Ag8Ir8O27 (space group Pm) was studied in DFT-r2SCAN, where its volume equals 11.9 Å³/atom. When ZrSi (B27 orthorhombic, Pnma) is measured, the density is 5.56 g/cm³. ZrSi (space group Pnma) was studied in DFT-r2SCAN, where its density equals 5.61 g/cm³, its energy above competing phases equals -99 meV/atom, its cohesive energy equals 6.16 eV/atom and its states at Fermi level equals 0.28 per eV per atom. Ba3Pd2O4Br2 (space group I4/mmm) was studied in r2SCAN+rVV10, where its mean surface energy of the equilibrium shape equals 0.42 J/m², its share of the equilibrium shape on its main form of face equals 66 %, its flatness of the equilibrium shape equals 4.01, its elongation of the equilibrium shape equals 1, its sphericity of the equilibrium shape equals 0.68 and its formation energy of a 5 nm particle equals -1.937 eV per atom. MgAl2SnAs4 (space group I-4) was studied in DFT-r2SCAN, where its net moment equals 0.00 μB/atom.